r2SCAN molecular dynamics gives one impact of a neutral 25 eV Ar atom on SiO₂ α-quartz (0001) surface with 9.7 geminal SiOH per square nanometre after addition of 2.8 HF per square nanometre (normal incidence, aimed 0.1 Å from the highest Si atom, on a line passing 1.57 Å from H 1.6 Å above the top and 1.78 Å from O 1.6 Å above the top, slab at 0 K) (remark: not checked against measurements; one trajectory, not a mean) an exit angle of the H2O (loose before the impact) ejected from the front (from the normal, the lower of its 2 distinct values) of 35 degrees, an exit angle of the H2O (loose before the impact) ejected from the front (from the normal, the higher of its 2 distinct values) of 44 degrees, a θ_f (scattered Ar, from normal) of 7 degrees and an Ar scattering angle on reflection (0 = undeflected) of 173 degrees.